Calculated properties

- elementary step CH2NH* → CHNH* + H* at the Al/Co-terminated (110) surface of CoAl: harmonic transition-state theory on r²SCAN+rVV10//rev-vdW-DF2 (remark: the same calculation in rev-vdW-DF2 missed its lab check on barriers; the slab's lower magnetic state isn't used) log10 of the rate constant of the forward reaction in s⁻¹ at 200 °C 13.0, log10 of the rate constant of the forward reaction in s⁻¹ at 300 °C 13.1, log10 of the rate constant of the forward reaction in s⁻¹ at 400 °C 13.1, log10(k_rev/s⁻¹) at 300 °C, per site at unit coverages 7.5, log10 of the reactive uptake coefficient per gas-surface collision at T = 300 °C 0.0
- reaction MoCpCl2* → MoCpCl* + Cl* on Mo(110): harmonic transition-state theory on rev-vdW-DF2 (remark: this method missed its lab check on barriers; the saddle has no imaginary mode on a rigid slab; the saddle is mainly another motion than the bond's breaking) log10 of the rate constant of the forward reaction in s⁻¹ at 200 °C 10.0, log10 of the rate constant of the forward reaction in s⁻¹ at 300 °C 10.3, log10 of the rate constant of the forward reaction in s⁻¹ at 400 °C 10.6, log10(k_rev/s⁻¹) at 300 °C, per site at unit coverages 3.5
- SiCl3F* → SiCl3* + F* on the Si-terminated CoSi2(111) surface: harmonic transition-state theory on optB88-vdW//rev-vdW-DF2 (remark: the same calculation in rev-vdW-DF2 missed its lab check on barriers) log10 of the rate constant of the forward reaction in s⁻¹ at 200 °C -1.3, log10 of the rate constant of the forward reaction in s⁻¹ at 300 °C 1.0, log10 of the rate constant of the forward reaction in s⁻¹ at 400 °C 2.7, log10(k_rev/s⁻¹) at 300 °C, per site at unit coverages -2.7, log10 of the reactive uptake coefficient per gas-surface collision at T = 300 °C -11.1
- Pt(CH3)2(CO)2(ads) → Pt(CH2)(CH3)(CO)2(ads) + H(ads) on Si-terminated PtSi(011) (axes b < a < c): harmonic transition-state theory on optB88-vdW//rev-vdW-DF2 (remark: the same calculation in rev-vdW-DF2 missed its lab check on barriers; the barrier may be too low, as DFT didn't follow the whole path; it probably has a faster way to split) log10 of the rate constant of the forward reaction in s⁻¹ at 200 °C 5.0, log10 of the rate constant of the forward reaction in s⁻¹ at 300 °C 6.2, log10 of the rate constant of the forward reaction in s⁻¹ at 400 °C 7.1, log10(k_rev/s⁻¹) at 300 °C, per site at unit coverages -1.0, log10 of the reactive uptake coefficient per gas-surface collision at T = 300 °C -0.1
- breakdown of SiH3CH3 already adsorbed on copper (111) into CH3* and SiH3*: harmonic transition-state theory on optB88-vdW//rev-vdW-DF2 (remark: the same calculation in rev-vdW-DF2 missed its lab check on barriers; a lower path, on which other bonds change too, may exist) log10 of the rate constant of the forward reaction in s⁻¹ at 200 °C -4.7, log10 of the rate constant of the forward reaction in s⁻¹ at 300 °C -1.7, log10 of the rate constant of the forward reaction in s⁻¹ at 400 °C 0.5, log10(k_rev/s⁻¹) at 300 °C, per site at unit coverages 2.0, log10 of the reactive uptake coefficient per gas-surface collision at T = 300 °C -14.9
- the reaction cyclo[CH2CH2CH2CH2CH2]* → cyclo[CH2CH2CH2CH2CH]* + H* on W(110): harmonic transition-state theory on optB88-vdW//rev-vdW-DF2 (remark: the same calculation in rev-vdW-DF2 missed its lab check on barriers) log10 of the rate constant of the forward reaction in s⁻¹ at 200 °C 6.3, log10 of the rate constant of the forward reaction in s⁻¹ at 300 °C 7.3, log10 of the rate constant of the forward reaction in s⁻¹ at 400 °C 8.1, log10(k_rev/s⁻¹) at 300 °C, per site at unit coverages 3.2, log10 of the reactive uptake coefficient per gas-surface collision at T = 300 °C -3.1
- formation of cyclo[C(CHCH2)CHCHCHCH]* and H* from cyclo[C(CHCH3)CHCHCHCH]* on the Ru(0001) facet: harmonic transition-state theory on optB88-vdW//rev-vdW-DF2 (remark: the same calculation in rev-vdW-DF2 missed its lab check on barriers) log10 of the rate constant of the forward reaction in s⁻¹ at 200 °C 6.9, log10 of the rate constant of the forward reaction in s⁻¹ at 300 °C 7.9, log10 of the rate constant of the forward reaction in s⁻¹ at 400 °C 8.7, log10(k_rev/s⁻¹) at 300 °C, per site at unit coverages 4.9, log10 of the reactive uptake coefficient per gas-surface collision at T = 300 °C 0.0
- the reaction MoF6* + SiI3* → MoF5* + SiFI3* on Si-terminated Mo3Si(110): harmonic transition-state theory on RPBE//rev-vdW-DF2 (remark: further bonds break past the saddle) common logarithm of the rate constant of the forward reaction in s⁻¹ per site, at 200 °C and unit coverages -8.8, common logarithm of the rate constant of the forward reaction in s⁻¹ per site, at 300 °C and unit coverages -5.2, common logarithm of the rate constant of the forward reaction in s⁻¹ per site, at 400 °C and unit coverages -2.7, log10(k_rev/s⁻¹) at 300 °C, per site at unit coverages -7.4